With DFT (LDA), we obtain for orthorhombic ordered Cs1.5Rb1.5AuGe4 (space group Pmm2, orthorhombic) a formation energy of -0.33 eV/atom.

With DFT (r2SCAN), we obtain for the (001) surface of Na4IrO4 (space group I4/m) (4.8 Å film) (remark: doubtful) a maximum site-projected spin moment of 1.730 μB.

Calculations on the (001) facet of monoclinic silver diphosphide (AgP2) (space group P21/c, monoclinic) (18.1 Å thick layer) with DFT (PBE) yield a surface energy of 0.91 J/m2.

Calculations on the (010) surface of MgZnO2 (space group Cm) (6.6 Å film) with DFT (PBE) yield a surface energy of 1.11 J/m2.

In experiments on unstrained HfSe2 (P-3m1), the band gap is 1.1 eV. Calculations on CdI2-type hafnium diselenide (+0.8% biaxial strain in the (0001) plane) with hybrid DFT (HSE06) yield a computed max. energy gap near E_F of 1.006 eV and a computed energy separation between the highest filled and lowest empty states of 1.006 eV.

Calculations on a neutral Ni-on-Si antisite in Co3NiSi8 (space group Pm-3m) (24-atom cell, from the pure elements) with MACE-MPA-0 (machine-learned potential) yield an E_f of 0.61 eV.

Calculations on a (0001) surface slab of germanium nitride (Ge3N4) (with a thickness of about 8 Å) with PBE+D3 yield a conduction band minimum below the vacuum level of 5.13 eV.

Calculations on the B20 nickel monosilicide(001) surface (6.7 Å thick layer) with DFT (r2SCAN) yield a surface energy of 0.96 J/m2.

Calculations on cubic Zr3SiO8 (space group P-43m, cubic) with HSE06@PBE yield a computed max. energy gap near E_F of 6.005 eV and a computed energy separation between the highest filled and lowest empty states of 6.005 eV.

With DFT (LDA), we obtain for the monoclinic Bi2Sn6AuPd(001) surface (space group P2, monoclinic) (17.6 Å thick layer) (remark: doubtful) a D(E) averaged from about 0.2 eV below to about 0.2 eV above E_F of 0.440 states/eV per atom.

Calculations on Sr2TiSnO6 (space group Fm-3m) with DFT (PBE) yield a formation energy of -2.67 eV/atom.

Calculations on a neutral zinc-on-cadmium antisite (site 2 of 2) in monoclinic ordered Mg0.2Cd0.4Zn0.4S (space group Cm, monoclinic) (30-site supercell, all Δμ = 0 relative to the elemental phases) with DFT (PBEsol) yield an E_f of -0.45 eV.

With DFT (PBE), we obtain for the (100) facet of monoclinic magnesium metasilicate (MgSiO3) (space group C2/m, monoclinic) (20.8 Å thick layer) a surface energy of 0.92 J/m2.

Calculations on cubic RuAl2 (space group Fm-3m, cubic) with SCAN yield a D(E) averaged from about 0.2 eV below to about 0.2 eV above E_F of 0.374 states/eV per atom and an average Fermi velocity of 8.283 10⁵ m/s.

With DFT (r2SCAN), we obtain for a 2D sheet of 1T-platinum diselenide (space group P-3m1, trigonal) (1 layer thick) a VBM depth below vacuum of 5.93 eV.

With vdW-DF-C09, we obtain for a sheet of Sb4S3Te3 (space group Cm) (1 layer) (remark: doubtful) a conduction band minimum below the vacuum level of 4.09 eV.

Calculations on a 2D sheet of rhombohedral ordered TiNCl0.5Br0.5 (space group R3m, rhombohedral) (2 monolayers) with revPBE (remark: doubtful) yield a VBM depth below vacuum of 5.41 eV.

Calculations on orthorhombic PdPtGeSi (space group Pmn21, orthorhombic) with optB86b-vdW (remark: doubtful: it includes the strain energy of another functional's geometry) yield a formation energy of -0.54 eV/atom.

Calculations on cubic AgKCsSbCl6 (space group F-43m, cubic) with DFT (PBE) yield a harmonic mean of the directional hole effective masses of 0.420 m₀ and a highest Γ-point phonon frequency of the simulation cell of 258.3 cm^-1.

With rev-vdW-DF2, we obtain for a sheet of WSeTe (space group Pnnm) (1 layer) a harmonic mean of the directional hole effective masses of 0.456 m₀.

With PBE+D3(BJ), we obtain for a 2D sheet of rhombohedral Bi2MnTe4 (space group R-3m, rhombohedral) (2 monolayers) a cleavage energy of 0.45 J/m2.

With DFT (PBEsol), we obtain for S substituting for As in CdAs2 (space group I4122) (1 in 16) a computed energy separation between the highest filled and lowest empty states of 0.000 eV.

Calculations on PbCsBrCl2 perovskite (space group P4/mmm, tetragonal) with PET-OMAD-S (machine-learned potential) yield a formation energy of -1.49 eV/atom.

With DFT (r2SCAN), we obtain for selenium substituting for tellurium (site 3 of 3) in a sheet of ordered HfTe1.5S1.5 (+1% in-plane biaxial strain, 1 in 12 substituted) a computed energy separation between the highest filled and lowest empty states of 0.000 eV.